DFT results

When a Zn atom (neighbours O at 1.96, 1.98, 1.99 and 2.02 Å; nearest metal Zn at 2.91 Å; 2.9 Å from the defect) at interstitial H (charge 0; as H on metal; nearest metals Zn at 1.6 Å, Zn at 1.7 Å, Ga at 2.6 Å, Zn at 2.7 Å and Zn at 2.9 Å) in a-Ga-Zn-O (cation ratio Ga:Zn = 1:2) is calculated with LAK on r²SCAN geometries (remark: a learned potential made the glass; the structure isn't a minimum in HSE06; this form is never the stable one in HSE06), the atomic s spin population ρs in the PAW sphere is -0.002 electrons, the spin-up minus spin-down p occupancy of the atom's PAW sphere is -0.002 electrons and the d contribution to the atomic spin moment inside the PAW sphere is 0.003 electrons.
When an O atom (neighbours Ga at 1.82 Å (which has 3 O), Zn at 1.96 Å (4 O), In at 2.19 Å (5 O); 1.95 Å from the defect) at an O vacancy (charge +1; the missing O was bonded to 3 Ga; nearest metals Ga at 1.9 Å, Ga at 1.9 Å, Ga at 2.2 Å, Ga at 2.9 Å and Zn at 3.4 Å) in a-InGaZnO4 cooled at a rate of 3 × 10¹² K/s is calculated with HSE06 on r²SCAN geometries (remark: a learned potential made the glass; this form is never the stable one in HSE06), the atomic s spin population ρs in the PAW sphere is 0.004 electrons and the spin-up minus spin-down p occupancy of the atom's PAW sphere is 0.066 electrons.
When an In atom (neighbours O at 2.04, 2.07, 2.07, 2.19 and 2.39 Å; nearest metal Ga at 2.89 Å; 4.41 Å from the defect) at an O vacancy holding two H (charge +1; as two H on metals; the missing O was bonded to 2 In, 1 Ga and 1 Zn; nearest metals In at 2.1 Å, In at 2.1 Å, Ga at 2.3 Å, Zn at 2.8 Å and Ga at 3.3 Å) in In-Ga-Zn oxide (amorphous, 3:1:2 metal atomic ratio) is calculated with r²SCAN (remark: a learned potential made the glass; this form is never the stable one in HSE06), the atomic s spin population ρs in the PAW sphere is 0.002 electrons, the spin-up minus spin-down p occupancy of the atom's PAW sphere is 0.004 electrons and the d contribution to the atomic spin moment inside the PAW sphere is 0.001 electrons.
We ran LAK on r²SCAN geometries on an In atom (neighbours O at 2.09, 2.12, 2.17, 2.22, 2.24 and 2.32 Å; nearest metal Ga at 3.21 Å; 3.74 Å from the defect) at an O vacancy holding one H (charge 0; as H on metal; the missing O was bonded to 1 In and 2 Ga; nearest metals In at 1.9 Å, Ga at 2.0 Å, Ga at 2.3 Å, Ga at 3.2 Å and Ga at 3.6 Å) in a-In-Ga-O (cation ratio In:Ga = 1:5) (remark: a learned potential made the glass; this form is never the stable one in HSE06) and found that its atomic s spin population ρs in the PAW sphere is -0.001 electrons, its spin-up minus spin-down p occupancy of the atom's PAW sphere is -0.001 electrons and its d contribution to the atomic spin moment inside the PAW sphere is 0.000 electrons.
When an O atom (neighbours Zn at 2.01 Å (which has 4 O), Zn at 2.02 Å (4 O), In at 2.06 Å (4 O), Zn at 2.07 Å (4 O); 2.97 Å from the defect) at an O vacancy (charge +1; the missing O was bonded to 2 In and 2 Zn; nearest metals Zn at 2.0 Å, In at 2.3 Å, Zn at 2.5 Å, In at 2.9 Å and Zn at 3.3 Å) in a-In-Zn-O (cation ratio In:Zn = 1:5) is calculated with LAK on r²SCAN geometries (remark: a learned potential made the glass; it may ionize in a larger cell; this form is never the stable one in HSE06), the atomic s spin population ρs in the PAW sphere is 0.009 electrons and the spin-up minus spin-down p occupancy of the atom's PAW sphere is 0.064 electrons.
When a Ga atom (neighbours O at 1.84, 1.90, 1.93 and 2.03 Å; nearest metal Ga at 3.11 Å; 1.94 Å from the defect) at an O vacancy holding one H (charge 0; as H on metal; the missing O was bonded to 3 Ga; nearest metals Ga at 1.8 Å, Ga at 1.8 Å, Ga at 1.9 Å, Ga at 3.1 Å and Ga at 3.7 Å) in amorphous Ga2O3 is calculated with r²SCAN (remark: a learned potential made the glass; this form is never the stable one in HSE06), the atomic s spin population ρs in the PAW sphere is 0.003 electrons, the spin-up minus spin-down p occupancy of the atom's PAW sphere is 0.003 electrons and the d contribution to the atomic spin moment inside the PAW sphere is 0.001 electrons.
We ran HSE06 on r²SCAN geometries on an O atom (neighbours Ga at 1.84 Å (which has 4 O), Ga at 1.86 Å (4 O), Zn at 2.08 Å (5 O); 2.91 Å from the defect) at an O vacancy (charge +1; the missing O was bonded to 3 Ga and 1 Zn; nearest metals Ga at 1.7 Å, Ga at 2.0 Å, Ga at 2.4 Å, Zn at 2.6 Å and Ga at 3.6 Å) in amorphous In-Ga-Zn oxide (In:Ga:Zn = 1:4:1) (remark: a learned potential made the glass; this form is never the stable one in HSE06) and found that its atomic s spin population ρs in the PAW sphere is 0.003 electrons and its spin-up minus spin-down p occupancy of the atom's PAW sphere is 0.049 electrons.
We ran r²SCAN on an H atom (neighbours Zn at 1.71 Å (which has 4 O), Zn at 1.72 Å (4 O); nearest O at 2.43 and 2.46 Å) with the most spin in its sphere at interstitial H (charge 0; as H on metal; nearest metals Zn at 1.7 Å, Zn at 1.7 Å, Ga at 2.5 Å, Zn at 2.9 Å and In at 3.4 Å) in In-Ga-Zn oxide (amorphous, 1:3:6 metal atomic ratio) (remark: a learned potential made the glass; the structure isn't a minimum in HSE06; this form is never the stable one in HSE06) and found that its atomic s spin population ρs in the PAW sphere is 0.187 electrons.
We ran LAK on r²SCAN geometries on an In atom (neighbours O at 2.10, 2.13, 2.17, 2.20 and 2.22 Å; nearest metal Zn at 2.99 Å; 2.16 Å from the defect) at an O vacancy holding one H (charge 0; as H on metal; the missing O was bonded to 1 In and 3 Zn; nearest metals Zn at 1.9 Å, Zn at 2.0 Å, In at 2.2 Å, Zn at 2.2 Å and Zn at 3.1 Å) in In-Ga-Zn oxide (amorphous, 5:1:6 metal atomic ratio) (remark: a learned potential made the glass; it may ionize in a larger cell; this form is never the stable one in HSE06) and found that its atomic s spin population ρs in the PAW sphere is 0.004 electrons, its spin-up minus spin-down p occupancy of the atom's PAW sphere is 0.002 electrons and its d contribution to the atomic spin moment inside the PAW sphere is 0.002 electrons.
We ran r²SCAN on a Zn atom (neighbours O at 1.92, 1.93 and 1.98 Å; nearest metal Zn at 2.72 Å; 2.02 Å from the defect) at an O vacancy (charge +1; the missing O was bonded to 4 Zn; nearest metals Zn at 1.9 Å, Zn at 1.9 Å, Zn at 2.0 Å, Zn at 2.4 Å and Zn at 3.4 Å) in amorphous In-Zn oxide (In:Zn = 1:2) (remark: a learned potential made the glass; it may ionize in a larger cell; this form is never the stable one in HSE06) and found that its atomic s spin population ρs in the PAW sphere is 0.027 electrons, its spin-up minus spin-down p occupancy of the atom's PAW sphere is 0.031 electrons and its d contribution to the atomic spin moment inside the PAW sphere is 0.008 electrons.
We ran LAK on r²SCAN geometries on an O atom (neighbours Ga at 1.85 Å (which has 4 O), Zn at 1.97 Å (4 O), Zn at 2.00 Å (3 O), Zn at 2.41 Å (5 O); 3.09 Å from the defect) at an O vacancy (charge +1; the missing O was bonded to 4 Zn; nearest metals Zn at 1.5 Å, Zn at 2.0 Å, Zn at 2.0 Å, Zn at 2.9 Å and Zn at 3.5 Å) in a-Ga-Zn-O (cation ratio Ga:Zn = 1:5) (remark: a learned potential made the glass; this form is never the stable one in HSE06) and found that its atomic s spin population ρs in the PAW sphere is 0.002 electrons and its spin-up minus spin-down p occupancy of the atom's PAW sphere is 0.037 electrons.
When an In atom (neighbours O at 2.07, 2.10, 2.13, 2.19 and 2.27 Å; nearest metal Zn at 2.98 Å; 4.03 Å from the defect) at an O vacancy (charge +1; the missing O was bonded to 2 In and 2 Zn; nearest metals Zn at 1.8 Å, In at 2.1 Å, Zn at 2.2 Å, In at 2.9 Å and Zn at 3.0 Å) in a-In-Zn-O (cation ratio In:Zn = 1:3) is calculated with r²SCAN (remark: a learned potential made the glass; it may ionize in a larger cell; this form is never the stable one in HSE06), the atomic s spin population ρs in the PAW sphere is 0.002 electrons, the spin-up minus spin-down p occupancy of the atom's PAW sphere is 0.001 electrons and the d contribution to the atomic spin moment inside the PAW sphere is 0.000 electrons.
When an O atom (neighbours Ga at 1.80 Å (which has 4 O), Ga at 1.82 Å (3 O); 2.83 Å from the defect) at an O vacancy (charge +1; the missing O was bonded to 2 In and 2 Ga; nearest metals Ga at 1.7 Å, In at 2.0 Å, In at 2.4 Å, Ga at 2.5 Å and Ga at 3.4 Å) in amorphous In-Ga oxide (In:Ga = 1:2) is calculated with LAK on r²SCAN geometries (remark: a learned potential made the glass; this form is never the stable one in HSE06), the atomic s spin population ρs in the PAW sphere is 0.003 electrons and the spin-up minus spin-down p occupancy of the atom's PAW sphere is 0.077 electrons.
We ran r²SCAN on a Ga atom (neighbours O at 1.81, 1.84, 1.85 and 1.86 Å; nearest metal Ga at 3.05 Å; 4.64 Å from the defect) at an O vacancy (charge +1; the missing O was bonded to 2 Ga and 1 Zn; nearest metals Zn at 1.5 Å, Ga at 1.8 Å, Ga at 3.0 Å, Ga at 3.1 Å and Ga at 3.3 Å) in a-Ga-Zn-O (cation ratio Ga:Zn = 1:1) (remark: a learned potential made the glass; this form is never the stable one in HSE06) and found that its atomic s spin population ρs in the PAW sphere is 0.001 electrons, its spin-up minus spin-down p occupancy of the atom's PAW sphere is 0.001 electrons and its d contribution to the atomic spin moment inside the PAW sphere is 0.000 electrons.
We ran HSE06 on r²SCAN geometries on a Ga atom (neighbours O at 1.80, 1.90, 1.92, 2.02 and 2.20 Å; H at 2.19 Å; nearest metal In at 2.99 Å; 2.19 Å from the defect) at interstitial H (charge 0; as H on metal; nearest metals Zn at 1.8 Å, Ga at 2.2 Å, In at 3.2 Å, In at 3.3 Å and Ga at 3.3 Å) in In-Ga-Zn oxide (amorphous, 1:2:1 metal atomic ratio) (remark: a learned potential made the glass; the structure isn't a minimum in HSE06; this form is never the stable one in HSE06) and found that its atomic s spin population ρs in the PAW sphere is -0.006 electrons, its spin-up minus spin-down p occupancy of the atom's PAW sphere is -0.002 electrons and its d contribution to the atomic spin moment inside the PAW sphere is 0.010 electrons.
We ran LAK on r²SCAN geometries on an In atom (neighbours O at 2.08, 2.14, 2.15, 2.17 and 2.24 Å; nearest metal In at 3.16 Å; 2.18 Å from the defect) at an O vacancy (charge +1; the missing O was bonded to 4 In; nearest metals In at 1.9 Å, In at 2.2 Å, In at 2.7 Å, In at 2.7 Å and Zn at 3.1 Å) in a-In-Zn-O (cation ratio In:Zn = 1:1) (remark: a learned potential made the glass; it may ionize in a larger cell; this form is never the stable one in HSE06) and found that its atomic s spin population ρs in the PAW sphere is 0.014 electrons, its spin-up minus spin-down p occupancy of the atom's PAW sphere is 0.011 electrons and its d contribution to the atomic spin moment inside the PAW sphere is 0.005 electrons.
When an O atom (neighbours Ga at 1.85 Å (which has 4 O), Ga at 1.86 Å (3 O), In at 2.13 Å (6 O); 2.84 Å from the defect) at an O vacancy (charge +1; the missing O was bonded to 1 Ga and 3 Zn; nearest metals Ga at 1.6 Å, Zn at 2.0 Å, Zn at 2.1 Å, Zn at 2.3 Å and Zn at 3.3 Å) in In-Ga-Zn oxide (amorphous, 1:1:2 metal atomic ratio) is calculated with LAK on r²SCAN geometries (remark: a learned potential made the glass; this form is never the stable one in HSE06), the atomic s spin population ρs in the PAW sphere is 0.004 electrons and the spin-up minus spin-down p occupancy of the atom's PAW sphere is 0.047 electrons.
We ran r²SCAN on a Ga atom (neighbours O at 1.82, 1.85, 1.86 and 1.89 Å; nearest metal Ga at 3.03 Å; 4.31 Å from the defect) at an O vacancy (charge +1; the missing O was bonded to 2 Ga and 1 Zn; nearest metals Zn at 1.6 Å, Ga at 1.7 Å, Ga at 3.1 Å, Ga at 3.3 Å and Ga at 3.3 Å) in a-Ga-Zn-O (cation ratio Ga:Zn = 2:1) (remark: a learned potential made the glass; this form is never the stable one in HSE06) and found that its atomic s spin population ρs in the PAW sphere is 0.007 electrons, its spin-up minus spin-down p occupancy of the atom's PAW sphere is 0.005 electrons and its d contribution to the atomic spin moment inside the PAW sphere is 0.001 electrons.
When an O atom (neighbours In at 2.11 Å (which has 4 O), In at 2.16 Å (5 O), In at 2.25 Å (6 O), In at 2.33 Å (6 O); 2.88 Å from the defect) at interstitial H (charge 0; as H on metal; nearest metals In at 1.9 Å, Ga at 2.5 Å, In at 3.0 Å, Zn at 3.2 Å and In at 3.3 Å) in In-Ga-Zn oxide (amorphous, 2:1:1 metal atomic ratio) is calculated with LAK on r²SCAN geometries (remark: a learned potential made the glass; the structure isn't a minimum in HSE06; this form is never the stable one in HSE06), the atomic s spin population ρs in the PAW sphere is 0.001 electrons and the spin-up minus spin-down p occupancy of the atom's PAW sphere is 0.077 electrons.
We ran HSE06 on r²SCAN geometries on an O atom (neighbours Ga at 1.86 Å (which has 4 O), In at 2.22 Å (5 O), In at 2.24 Å (6 O); 2.43 Å from the defect) at an O vacancy (charge +1; the missing O was bonded to 2 In and 2 Ga; nearest metals In at 1.8 Å, Ga at 2.0 Å, In at 2.3 Å, Ga at 2.8 Å and Ga at 3.4 Å) in a-In-Ga-O (cation ratio In:Ga = 2:1) (remark: a learned potential made the glass; it may ionize in a larger cell; this form is never the stable one in HSE06) and found that its atomic s spin population ρs in the PAW sphere is 0.010 electrons and its spin-up minus spin-down p occupancy of the atom's PAW sphere is 0.048 electrons.
When an O atom (neighbours In at 2.03 Å (which has 4 O), In at 2.15 Å (5 O), In at 2.26 Å (6 O); 2.08 Å from the defect) at an O vacancy holding one H (charge 0; as H on metal; the missing O was bonded to 3 In and 1 Zn; nearest metals Zn at 2.1 Å, In at 2.1 Å, In at 2.2 Å, In at 2.4 Å and In at 3.4 Å) in a-In-Zn-O (cation ratio In:Zn = 5:1) is calculated with r²SCAN (remark: a learned potential made the glass; it may ionize in a larger cell; this form is never the stable one in HSE06), the atomic s spin population ρs in the PAW sphere is 0.004 electrons and the spin-up minus spin-down p occupancy of the atom's PAW sphere is 0.071 electrons.
We ran LAK on r²SCAN geometries on a Zn atom (neighbours O at 1.89, 1.90 and 1.94 Å; nearest metal Zn at 2.94 Å; 1.88 Å from the defect) at an O vacancy (charge +1; the missing O was bonded to 1 In, 1 Ga and 2 Zn; nearest metals Ga at 1.6 Å, Zn at 1.9 Å, Zn at 2.3 Å, In at 2.7 Å and Ga at 3.5 Å) in amorphous In-Ga-Zn oxide (In:Ga:Zn = 1:3:2) (remark: a learned potential made the glass; this form is never the stable one in HSE06) and found that its atomic s spin population ρs in the PAW sphere is 0.003 electrons, its spin-up minus spin-down p occupancy of the atom's PAW sphere is 0.019 electrons and its d contribution to the atomic spin moment inside the PAW sphere is 0.021 electrons.
When a Ga atom (neighbours O at 1.81, 1.82, 1.85 and 1.89 Å; nearest metal Ga at 2.99 Å; 2.25 Å from the defect) at interstitial H (charge 0; as H on metal; nearest metals In at 2.0 Å, In at 2.2 Å, Ga at 2.3 Å, In at 2.5 Å and In at 3.3 Å) in In-Ga-Zn oxide (amorphous, 4:2:3 metal atomic ratio) is calculated with r²SCAN (remark: a learned potential made the glass; this form is never the stable one in HSE06), the atomic s spin population ρs in the PAW sphere is -0.002 electrons, the spin-up minus spin-down p occupancy of the atom's PAW sphere is -0.005 electrons and the d contribution to the atomic spin moment inside the PAW sphere is -0.001 electrons.